DFT results

Task: estimate the r2SCAN+rVV10 result for antipolar orthorhombic (Pbca) HfO2 with Dy on 12.5% of the cation sites and compensating vacancies on 3.12% of the O sites (stress-free, one quasi-random Hf28Dy4O62 cell).
Answer: effective CN of Dy 6.7, mean bond length at Dy sites 2.293 Å, effective CN of Hf 6.6, mean bond length at Hf sites 2.126 Å, effective CN of O 3.4 and mean bond length at O sites 2.138 Å